DFT results

Formula	Space group	Method	Remark	ΔH_f [eV per atom]
rhombohedral GaIrSrBa	R3m, rhombohedral	r²SCAN+rVV10	-	-0.45
trigonal InLiKCsCl6	P3m1, trigonal	DFT (PBEsol)	-	-1.70
tetragonal PdBaSi3	I4mm, tetragonal	OFR2	-	-0.52
tetragonal BeZnSi2Bi4	I-4, tetragonal	PET-MAD-S 1.6 (machine-learned potential)	-	0.25
MoTa2W3	P-3m1	r2SCAN meta-GGA	-	-0.12
tetragonal ordered Mg0.2Cd0.8Te	I-4, tetragonal	r2SCAN meta-GGA	-	-0.66
ScLiS2	R3m	DFT (PBEsol)	-	-1.77
cubic CuLi2P	F-43m, cubic	RPA@r²SCAN	-	-0.57
trigonal NaGeP	P3m1, trigonal	RPA@r²SCAN	-	-0.35
SrZnWO5	C2/c	DFT (PBEsol)	-	-2.34
rhombohedral ScSr2	R-3m, rhombohedral	r²SCAN+SOC	-	0.36
trigonal ordered Hg0.25Mg0.75S0.5Te0.5	P3m1, trigonal	SevenNet-l3i5 (machine-learned potential)	-	-0.85
monoclinic Mn2PbI6	C2/m, monoclinic	optB88-vdW	-	-0.94
half-Heusler PtScSb	F-43m, cubic	DFT (PBEsol)	-	-1.18
hexagonal PtNbGe	P63mc, hexagonal	r2SCAN meta-GGA	-	-0.49
hexagonal RuLi3	P63/mmc, hexagonal	DFT (PBEsol)	-	0.47
trigonal ZrTi2S5Se	P3m1, trigonal	HSE06 hybrid DFT	doubtful: it includes the strain energy of another functional's geometry	-1.51
tetragonal ZnNbTiHf	P4mm, tetragonal	vdW-DF3-opt1	-	-0.10
Hf2AlN	Immm	DFT-LDA	-	-1.02
SrScTe3	C2/m	DFT (PBEsol)	-	-1.19
orthorhombic BiAgNa2	Cmcm, orthorhombic	DFT (PBEsol)	-	-0.27
ScPb	Cmcm	HSE06 hybrid DFT	-	-0.45
scheelite-type ScVO4	I41/a	DFT-LDA	-	-3.21
rhombohedral AlGaZn3O6	R3m, rhombohedral	HSE06 hybrid DFT	-	-1.91
tetragonal Cu2AgAu	P4/mmm, tetragonal	vdW-DF-cx	-	0.00
orthorhombic AuBa2	Cmce, orthorhombic	r2SCAN meta-GGA	-	-0.55
monoclinic MoNa2O2Se2	C2/c, monoclinic	HSE06 hybrid DFT	doubtful: it relaxed to a cell whose proportions differ from the given one's by over 8%	-1.37
monoclinic TiWZr2Si4	Pm, monoclinic	DFT-LDA	doubtful: it includes the strain energy of another functional's geometry	-0.68
triclinic In2Si2S3O3	P1, triclinic	r²SCAN+D3(BJ)-ATM	doubtful: it includes the strain energy of another functional's geometry	-1.41
rhombohedral P2SSe2	R-3m, rhombohedral	N12	doubtful: it includes the strain energy of another functional's geometry	0.15
cubic InAg2Ca	Fm-3m, cubic	r2SCAN meta-GGA	-	-0.31
monoclinic ordered Hg0.25Zn0.75S0.25Se0.75	Cm, monoclinic	DFT-LDA	doubtful: it includes the strain energy of another functional's geometry	-0.56